Simulation summary

| Compound | Space group | Case | Theory | Result |
|---|---|---|---|---|
| V2MnSn5Si | C2 | (001) in-plane biaxial strain of +2.4% | PBEsol+DMFT | largest paramagnetic-state d-shell local moment at long times 3.066 μ_B; largest instantaneous d-electron local moment 3.309 μ_B |
| Sc4Sb3Se | Cmmm | (001) in-plane biaxial strain of +1% | vdW-DF3-opt2 | D(E) averaged from about 0.2 eV below to about 0.2 eV above EF 0.335 states/eV per atom; energy difference ΔE with respect to the unstrained lattice 1.894 meV/atom; average of the two in-plane principal stresses (tension taken as positive) 1.363 GPa |
| C12H14Cl2P2O8 | P-1 | - | HSE06+BSE | lowest direct exciton binding energy 1.214 eV; excitation energy of the lowest-lying bright excitonic state 3.358 eV; n at 589 nm including e–h interaction 1.900 |
| SrLiBi | P-6m2 | - | r²SCAN | reciprocal of the direction-averaged inverse hole effective mass 0.369 m0; Hill shear modulus 21.81 GPa; polycrystalline Young's modulus (Hill) 52.82 GPa; elastic constant C11 72.93 GPa; elastic constant C12 16.75 GPa |